amorphous InGaZnO4 of low density (4.75 g/cm³), O atom (bonded to 2 In and 1 Ga; 3.93 Å from the defect) at an O vacancy holding one H (charge +1; as H on metal; the missing O was bonded to 1 In and 2 Ga; nearest metals In at 2.0 Å, Ga at 2.7 Å, Ga at 2.9 Å, Zn at 3.2 Å and Zn at 3.3 Å) / LAK on r2SCAN geometries (remark: such values missed their lab check; a learned potential made the glass; includes a lasting rearrangement of the glass) / ¹⁷O quadrupolar coupling constant C_Q: 4.96 MHz